DFT results

Calculations on TiSnO4 (space group Pmma) with r²SCAN+U yield an elastic shear modulus of 53.8 GPa and a Young's modulus E of 147 GPa. Calculations on Ni3O14Y4Zr (space group Pmna) with r²SCAN+U yield an elastic shear modulus of 109 GPa and a Young's modulus E of 275 GPa. Calculations on double perovskite Ca2FeO6W with r²SCAN+U yield an elastic shear modulus of 65 GPa and a Young's modulus E of 171 GPa. With r²SCAN+U, we obtain for AlCa2O6V (space group P2_1/c) an elastic shear modulus of 116 GPa and a Young's modulus E of 292 GPa. Calculations on NiZn2 (space group Cmmm) with r²SCAN yield an elastic shear modulus of 51 GPa and a Young's modulus E of 136 GPa. With r²SCAN, we obtain for Zn2Ge5N8 (space group P-42m) an elastic shear modulus of 102 GPa and a Young's modulus E of 257 GPa. In the lab, O5Rb2Si2 (amorphous) shows a shear modulus of 13.9 GPa. Calculations on O5Rb2Si2 (space group C2/c) with r²SCAN yield an elastic shear modulus of 14 GPa and a Young's modulus E of 36 GPa. With r²SCAN, we obtain for CoGeLu (space group P-62m) an elastic shear modulus of 73 GPa and a Young's modulus E of 178 GPa. Calculations on Ge2Li2Se2Te (space group R-3m) with r²SCAN+rVV10 yield an elastic shear modulus of 31 GPa and a Young's modulus E of 78 GPa. With r²SCAN+U, we obtain for NiO4Se (space group Cmcm) an elastic shear modulus of 49.4 GPa and a Young's modulus E of 124 GPa. With r²SCAN, we obtain for B6IrW2 (space group Cmcm) an elastic shear modulus of 253 GPa and a Young's modulus E of 601 GPa. With r²SCAN, we obtain for Si11As4 (space group C2/m) an elastic shear modulus of 43 GPa and a Young's modulus E of 105 GPa. Calculations on O16Sr2Te7 (space group P1) with r²SCAN yield an elastic shear modulus of 12 GPa and a Young's modulus E of 31 GPa. Experimentally, O3Y2 (Ia-3) has a shear modulus of 67 GPa and a Young's modulus of 172 GPa (ceramic, 298 K). Calculations on cubic O3Y2 with r²SCAN yield an elastic shear modulus of 66 GPa and a Young's modulus E of 173 GPa. Calculations on C4Sc3 (space group P4/m) with r²SCAN yield an elastic shear modulus of 79 GPa and a Young's modulus E of 198 GPa. Calculations on B3BeReY (space group Pbam) with r²SCAN yield an elastic shear modulus of 179 GPa and a Young's modulus E of 414 GPa. With r²SCAN, we obtain for InPt4SnTh2 (space group P-3m1) an elastic shear modulus of 46 GPa and a Young's modulus E of 126 GPa. Calculations on AgRb2Se4V (space group Ibam) with r²SCAN+rVV10 yield an elastic shear modulus of 11 GPa and a Young's modulus E of 29 GPa. Calculations on MnPtBe (space group I4mm) with r²SCAN yield an elastic shear modulus of 71 GPa and a Young's modulus E of 183 GPa. With r²SCAN+U, we obtain for Cr2NiO7 (space group P2_1/c) an elastic shear modulus of 24 GPa and a Young's modulus E of 52 GPa. With r²SCAN, we obtain for LaPdPr6 (space group P-6m2) an elastic shear modulus of 14 GPa and a Young's modulus E of 37 GPa. With r²SCAN+rVV10, we obtain for CuIn3Se5 (space group P1) an elastic shear modulus of 19 GPa and a Young's modulus E of 48 GPa. With r²SCAN, we obtain for Ba2RuH6 (space group Fm-3m) an elastic shear modulus of 23 GPa and a Young's modulus E of 58 GPa. Calculations on CsTaF6 (space group R-3) with r²SCAN+rVV10 yield an elastic shear modulus of 8 GPa and a Young's modulus E of 22 GPa.